Computed values

Q: What does r2SCAN give for Li5Ru4O12 [#10]?
A: The largest atomic moment is 1.47 μB, the magnetisation is 0.00 T and the lead of parallel spins over the best other order is -54 meV per magnetic atom.

Q: What does r2SCAN give for Zr4AgSe2 [#139]?
A: The formation energy is -0.81 eV/atom.

Task: estimate the PBEsol result for the (210) facet of HgRhSiO4(OH) [#62] (remark: may be polar).
Answer: surface energy 0.96 J/m2

Task: estimate the HSE06 result for AuInS2 [#166].
Answer: volume 23.9 Å³/atom

Task: estimate the r2SCAN result for Sc5AgIn2 [Cmmm].
Answer: largest atomic moment 0.54 μB, magnetisation 0.00 T, size of the spin polarisation at Fermi level 0.00 % and lead of parallel spins over the best other order -16 meV per magnetic atom

Q: What does r2SCAN give for NaGaGeO4 (100) [#82]?
A: The surface energy is 1.08 J/m2.

Q: What does HSE06 give for Zn11Ni9Al2O22(OH)2 [#12]?
A: The formation energy is -1.55 eV/atom.

Q: What does r2SCAN+rVV10 give for Bi7RuO8(NO3)8 [#3]?
A: The largest atomic moment is 3.17 μB and the magnetisation is 0.10 T.

Task: estimate the r2SCAN result for NdGaN2 [#122] (remark: 4f levels left out).
Answer: theoretical band gap 2.26 eV

Q: What does LAK give for Sr18Zn35Si3P34 [P3m1]?
A: The volume is 21.3 Å³/atom.

Q: What does r2SCAN give for Ho2Pt [#140]?
A: The density is 11.74 g/cm³, the energy above competing phases is 116 meV/atom and the states at Fermi level is 1.00 per eV per atom.

Task: estimate the r2SCAN result for Ta3Co2Pd2 [#139] (without spin polarization).
Answer: density 14.18 g/cm³, cohesive energy 6.08 eV/atom and states at Fermi level 0.777 per eV per atom

Q: What does Boltzmann equation in r2SCAN+rVV10 give for InGaAs2 [I-42d] (temperature: 300)?
A: The mean lattice thermal conductivity at 300 K by the Boltzmann equation in r2SCAN is 16.62 W/(m K), the lattice thermal conductivity in its worst direction at 300 K by the Boltzmann equation in r2SCAN is 15.42 W/(m K), the ratio of the best direction's lattice thermal conductivity to the worst's at 300 K by the Boltzmann equation in r2SCAN is 1.12, the mean width of the phonons, as a share of their frequency, at 300 K by the Boltzmann equation in r2SCAN is 0.80 % and the share of the lattice thermal conductivity that is tunnelling between modes at 300 K by the Boltzmann equation in r2SCAN is 1.00 %.
Experimentally, In0.5Ga0.5As (alloy, F-43m) has a thermal conductivity of 0.05 W/(cm K) (polycrystal, lattice part, minimum of the alloy series).

Task: estimate the r2SCAN result for Ba7Ga6C36 [#189].
Answer: formation energy -0.19 eV/atom

Q: What does r2SCAN give for the (011) surface of Ag4AuRu3(SO4)8 [P-1] (remark: perhaps lowered by a distortion)?
A: The surface energy is 0.36 J/m2.

Task: estimate the r2SCAN+rVV10 result for Sc5Bi3 (11-22) [#193].
Answer: surface energy 1.04 J/m2

Task: estimate the r2SCAN result for BaLa4Al3Si7 [#187].
Answer: formation energy -0.64 eV/atom

Q: What does r2SCAN+rVV10 give for FrBO2 [#62]?
A: The formation energy is -2.38 eV/atom.

Task: estimate the HSE06 result for Rb2ZnSiSe4 [#121].
Answer: theoretical least direct gap 3.67 eV

Task: estimate the r2SCAN result for Sc4AsTe4 [#87].
Answer: density 5.24 g/cm³, energy above competing phases 106 meV/atom, cohesive energy 4.50 eV/atom and states at Fermi level 0.36 per eV per atom

Task: estimate the r2SCAN result for Hf3N4 [C2/m].
Answer: formation energy -1.88 eV/atom

Task: estimate the r2SCAN result for BiHf7Zr8O32 [#111].
Answer: density 8.22 g/cm³, energy above competing phases 51 meV/atom and cohesive energy 7.37 eV/atom

Q: What does r2SCAN+rVV10 give for TlPaO3 [#221]?
A: The shear modulus is 62 GPa and the Young's modulus is 163 GPa.

Q: What does r2SCAN give for LaCrB4 [#55]?
A: The net magnetic moment is 0.00 μB/atom.